compound & system & functional & remark & result \\
\hline
H_i near the a-HfO$_{2}$/a-InGa$_{3}$Zn$_{2}$O$_{8}$ interface & 1.4 Å into the amorphous InGa3Zn2O8 from interface 1, bonded to 1 O at charge +1, bonded to 1 In + 1 Zn at charge -1 & TASK & one site in one model; one charge is only metastable; the same calculation in HSE06 missed its lab check & (+1/0) charge transition level above the a-InGa$_{3}$Zn$_{2}$O$_{8}$ VBM 5.30 eV \\
O vacancy with 2 N in place of 2 O beside it near the interface of amorphous Al$_{2}$O$_{3}$ on amorphous InGa$_{3}$Zn$_{2}$O$_{8}$ & 0.7 Å into the amorphous Al2O3 from interface 1 & hybrid DFT (HSE06) & one site in one model; this method missed its lab check & (+3/+2) charge transition level above the a-InGa$_{3}$Zn$_{2}$O$_{8}$ VBM 1.74 eV \\